Calculated properties

* methyl-functionalized amorphous SiO2 (model of SiOCH) with 2.8 Si-CH3/nm² and 1.4 OH/nm², reaction Ru(tmm)(CO)3 → Ru(tmm)(CO)2* + CO (Ru(tmm)(CO)3 = tricarbonyl(trimethylenemethane)ruthenium) at a full inhibitor layer of bis(dimethylamino)dimethylsilane (bound by SiMe2(NMe2)2 + H* → SiC4H12N* + C2H7N; 0.7 per nm²), 1.45 nm² cell, gas at 10 Pa: transition-state theory on optB88-vdW//r2SCAN+rVV10 (remark: not checked against measurements; a spectator ligand has slipped on or left its metal; from a constrained structure, not a true saddle; one patch of a glass that a learned potential made; the constraint may raise the top; the slab may have a lower form; the true top may be higher; with estimated vibrations) log10 of the rate constant from the adsorbed state in s⁻¹ at 250 °C -9.4
* amorphous HfO2 with 6.7 OH per nm², reaction O-[C3H9Si]* + Hf(OiPr)4 → O-Hf(OiPr)3* + [C3H9Si]OiPr (Hf(OiPr)4 = tetraisopropoxohafnium) at a full inhibitor layer of (dimethylamino)trimethylsilane (bound by SiMe3(NMe2) + H* → SiC3H9* + C2H7N; 2.5 per nm²), 1.19 nm² cell, gas at 10 Pa: transition-state theory on optB88-vdW//r2SCAN+rVV10 (remark: not checked against measurements; crowded by its periodic images; one patch of a glass that a learned potential made; with estimated vibrations) log10 of the rate constant from the adsorbed state in s⁻¹ at 250 °C -3.8
* bare TiN(100), reaction Hf(MeCp)2Me2 → Hf(MeCp)Me2* + MeCp* (Hf(MeCp)2Me2 = dimethylbis(methylcyclopentadienyl)hafnium), 1.78 nm² cell, gas at 10 Pa: transition-state theory on rev-vdW-DF2//r2SCAN+rVV10 (remark: this method missed its lab check on sticking probabilities; with estimated vibrations) log10 of the rate constant from the adsorbed state in s⁻¹ at 250 °C -1.0
* bare copper(100), reaction [C4H9S]* + Ru(EtCp)2 → EtCp* + [C4H9S]Ru(EtCp) (Ru(EtCp)2 = bis(ethylcyclopentadienyl)ruthenium) at a full inhibitor layer of butanethiol (bound by BuSH → C4H9S* + ½ H2; 5.9 per nm²), less one molecule per cell,, 1.01 nm² cell, gas at 10 Pa: transition-state theory on rev-vdW-DF2//r2SCAN+rVV10 (remark: not checked against measurements; a higher saddle may lie on the way; an inhibitor lifts off the surface, over an unknown barrier; crowded by its periodic images; from a constrained structure, not a true saddle; includes a rearrangement of the surface; the reference layer relaxed to a lower form; the top may be a constrained point on the way into the layer; with estimated vibrations) log10 of the rate constant from the adsorbed state in s⁻¹ at 250 °C -18.3
* bare tungsten(110), reaction [C5H7O2]* + Hf(MeCp)2Me2 → Me* + [C5H7O2]Hf(MeCp)2Me* (Hf(MeCp)2Me2 = dimethylbis(methylcyclopentadienyl)hafnium) at a full inhibitor layer of acetylacetone (enol) (bound by Hacac → C5H7O2* + ½ H2; 2.7 per nm²), 1.48 nm² cell, gas at 10 Pa: transition-state theory on rev-vdW-DF2//r2SCAN+rVV10 (remark: not checked against measurements; a higher saddle may lie on the way; an unconfirmed saddle; with estimated vibrations) log10 of the rate constant from the adsorbed state in s⁻¹ at 250 °C -10.1